Calculated properties

CdBF4Br (space group C2/m) / r2SCAN+rVV10 / electron effective mass at 10° from the normal to the ab plane 0.48 m_e / electron effective mass along a direction 10° from [100] 0.58 m_e / electron effective mass along [010] 0.71 m_e
MnK6Se4 (space group P63mc) / r2SCAN+rVV10 / in-plane electron effective mass m*ab 0.39 m_e / electron effective mass along [001] 0.44 m_e
CsKCa2As2 (space group P4mm) / r2SCAN+rVV10 / in-plane electron effective mass m*ab 0.25 m_e / electron effective mass along [001] 0.36 m_e
CsInPo2 (space group I4/mcm) / r2SCAN+rVV10 / in-plane electron effective mass m*ab 0.34 m_e / electron effective mass along [001] 0.20 m_e
Ag2GeS3 (space group Cc) / DFT-r2SCAN / electron effective mass along [001] 0.15 m_e / electron effective mass along [010] 0.19 m_e / effective electron mass along a* 0.22 m_e
LiHgPO4 (space group I-4) / DFT-r2SCAN / in-plane electron effective mass m*ab 0.67 m_e / electron effective mass along [001] 0.62 m_e
DyLiO2 (space group Pnma) / DFT-r2SCAN / electron effective mass along [010] 0.55 m_e / electron effective mass along [001] 1.2 m_e / electron effective mass me* along the a direction 3.2 m_e
NpAg2I8 (space group C2/m) / r2SCAN+rVV10 / electron effective mass along a direction 4° from [100] 8.8 m_e / electron effective mass along [010] 9.5 m_e
Cu2SrBaSe2F2 (space group P4mm) / DFT-r2SCAN / in-plane electron effective mass m*ab 0.28 m_e / electron effective mass along [001] 0.47 m_e
C4H4N4Cl2 (space group P21/c) / r2SCAN+rVV10 / me* (⊥ ab) 1.3 m_e / electron effective mass me* along the a direction 4.0 m_e
Ge2Sb2Se5 (space group P-3m1) / r2SCAN+rVV10 / in-plane electron effective mass m*ab 0.16 m_e / electron effective mass along [001] 0.59 m_e
ordered Cd0.8Zn0.2O (space group I4) / DFT-r2SCAN / in-plane electron effective mass m*ab 0.16 m_e / electron effective mass along [001] 0.16 m_e